formula & space group & system & functional & remark & result \\
\hline
In$_2$SbSe & No. 123 & (1 1 0) slab, 8.9 Å film & r²SCAN & - & average nearest-neighbor distance 2.892 angstrom; extent of the slab's atomic coordinates along the surface normal 6.141 angstrom; minimum atomic pair distance r$_{min}$ 2.823 angstrom \\
CaMnCl4 & P2/m & - & rVV10 & - & magnetization M 0.83 Bohr magnetons per atom \\
HfPd$_2$P$_2$ & No. 164 & neutral Pd-site vacancy, 30-atom cell, from the pure elements & HSE06 & doubtful: it includes the strain energy of another functional's geometry & formation energy E$_f$ 1.42 eV \\
YNiZn$_3$ & No. 11 & - & r²SCAN & - & enthalpy of formation -0.32 eV atom⁻¹ \\